Simulation summary

According to MACE-MPA-0 (machine-learned potential), orthorhombic Hf2Pt3Cu3 intermetallic (space group Pmmm) (remark: without LO-TO splitting) has a top optical phonon of 175 cm-1.

At the HSE06 level, monoclinic Pd8Sn3 intermetallic (space group C2/m) (remark: doubtful: the average over energy may be far from the value at the Fermi level itself, and can even change the other way) shows a density of states within about 0.4 eV of the Fermi level of 0.296 states/eV per atom.

According to HSE06, Mn2Mg5Ga (space group Pbam) has a volume of 20 Å³/atom.

At the HSE12s level, chalcopyrite CuAlTe2 shows a computed smallest direct gap of 2.350 eV. In experiments on CuAlTe2 (I-42d), the band gap is 2.06 eV (chalcopyrite, 300 K).